First-principles data

[EV93] Hf2MnRh (space group Fm-3m), (110) surface, 4.5 Å film: vacuum work function = 3.54 eV
[r²SCAN] Ba3Mg2 (space group P4/mmm), (110) surface, 9.1 Å film: vacuum work function = 2.46 eV
[AM05] Ru₅Ta (space group P6̄2m), (101̄0)-oriented surface, t_film = 16.4 Å: vacuum work function = 4.25 eV
[r²SCAN] Al₃Hf₂Ir (space group P6₃/mmc), (101̄0)-oriented surface, t_film = 13.5 Å: vacuum work function = 3.83 eV
[BEEF-vdW] Co₃Ta (space group I4/mmm), (1 0 0)-oriented surface, t_film = 7.2 Å: vacuum work function = 4.58 eV
[HISS+SOC] MnTa₃ (space group P4/mmm), (1 1 0)-oriented surface, t_film = 8.8 Å: vacuum work function = 4.89 eV
[MS-PBEl] CuLaMgZn (space group F4̄3m), (1 1 0)-oriented surface, t_film = 9.7 Å: vacuum work function = 2.82 eV
[PBEsol] In₅Ti₂Zr (space group I4/mmm), (1 0 0)-oriented surface, t_film = 4.3 Å: vacuum work function = 4.05 eV